PBEsol predicts that Hf2PdIr (space group No. 225) has a density of states within about 0.2 eV of the Fermi energy of 0.768 states/eV per atom, a mean Fermi speed of 4.922 10⁵ m/s, a directionally averaged bare plasma frequency of 5.507 eV and a ρ0λ averaged over transport directions of 8.485 10⁻¹⁶ Ω m².
optB86b-vdW gives InAuHf (space group No. 63) (remark: doubtful: it includes the strain energy of another functional's geometry) a formation energy of -0.35 eV per atom.
LDA predicts that ZnAg2SiS2Se2 (space group No. 42) has a mean atomic volume of 21.2 Å³/atom.
HLE17 gives TaAg3SSe3 (space group No. 160) a conduction-band effective mass of 1.74 m₀.
r²SCAN predicts that PtCoO2 (space group R-3m) (+2.4% biaxial strain in the (0001) plane) (remark: without LO-TO splitting) has a highest Γ-point phonon frequency of 725 cm-1. Measurements on unstrained PtCoO2 (delafossite, R-3m) find a highest zone-centre phonon of 728 cm⁻¹ (A1g, highest of Raman-active modes only, Raman scattering).
PBEsol gives Sc2SiGeO7 (space group No. 8) a shear modulus (VRH average) of 58.59 GPa, a Hill-averaged Young's modulus of 155.2 GPa, a max. Γ phonon freq. (computed cell) of 1068 cm-1, a Poisson's ratio (Hill) of 0.325, a longitudinal wave speed cL in a polycrystal of 7.669 km/s and a S-wave velocity of the polycrystalline material of 3.907 km/s.
PET-OMat-S (machine-learned potential) predicts that Au2WTi5 (space group No. 115) has a shear modulus (VRH average) of 72.79 GPa, a Hill-averaged Young's modulus of 188.9 GPa, a C11 of 274.0 GPa, a C12 of 93.59 GPa, a C13 of 90.24 GPa and a C33 of 307.9 GPa.
MACE-MPA-0 (machine-learned potential) predicts that Fe2Sr2OSe2F2 (space group No. 139) (at 4 GPa) (remark: without LO-TO splitting) has a highest Γ-point phonon frequency of 440 cm-1.